Simulation summary

Compound, Space group, Functional, Result
NaV2O4, Pmmn, HSE06 hybrid DFT, optical dielectric constant 4.85; refractive index n 2.20; birefringence magnitude 0.982; electronic zero-frequency reflectivity R(0) 0.141; electronic polarisability 11.2 Å³ per formula unit
BaBi2Al4O12, I4/m, r2SCAN meta-GGA, rms displacement of Ba along c at 298 K 0.105 Å; 298 K rms displacement ⟨u_⊥c²⟩^(1/2) of barium atoms 0.098 Å; rms displacement of Bi along c at 298 K 0.049 Å; 298 K rms displacement ⟨u_⊥c²⟩^(1/2) of bismuth atoms 0.059 Å; rms displacement of Al along c at 298 K 0.057 Å; 298 K rms displacement ⟨u_⊥c²⟩^(1/2) of aluminum atoms 0.065 Å